Simulation summary

Task: estimate the r2SCAN result for TiRuRhAl in F-43m, No. 216.
Answer: Ti phonon band center 260 1/cm, Ru phonon band center 195 1/cm, Rh phonon band center 184 1/cm and Al phonon band center 311 1/cm